Crystal  Case  Functional  C-Ge distance at the transition state (a bond that the reaction forms, shorter of two) [Å]  C-Ge distance at the transition state (a bond that the reaction forms, longer of two) [Å]  Lower bound on the transition state's imaginary frequency [cm-1]
clean Si(001)-2×1  reaction C2H4(g) → C2H4* (addition to dangling bonds; one C atom bonds to each site) at neighbouring atoms of two dimers in one row (bare Ge and bare Ge), 2.36 nm² cell  r2SCAN+rVV10  2.27  3.00  102